With DFT-r2SCAN, we obtain for the H–Mo complex (H_i–Mo_W) in tungstenite (WS2) (No. 194) (2H polytype, lattice fixed to experiment, defect charge -1, point group Cs) a d(H–S) at the defect of 1.449 Å and a net μ_spin of 0 μ_B.